Simulation summary

Compound  Case  Functional  Remark  Mean length of the stretching bonds [Å]  Cartesian force constant between the bond's two atoms (along the bond) [eV/Å²]
Q³ α-cristobalite SiO₂(101) surface (4.9 SiOH nm⁻²)  band of the antisymmetric Si-O stretch of O bonded to two Si (one mode per cell) at the reacting site after the step O-H* + SiH3(NiPr2) → O-SiH3* + HNiPr2, 1.6 nm² surface cell  r2SCAN+rVV10  the product may have lower forms  1.619  27.1